Simulation summary

- w-aluminium nitride, nearest-neighbor B_Al–Sc_Al pair, charge +1, spin 1/2, about Cs symmetry, nucleus: N with 3 Al at 1.89 to 1.93 Å, with the most spin: r2SCAN on HSE06 geometries (remark: in a test radical the isotropic part was over 25% off the all-electron value) isotropic ¹⁴N hyperfine coupling a 47.6 MHz, axial ¹⁴N hyperfine coupling b (A∥ = a + 2b) 36.2 MHz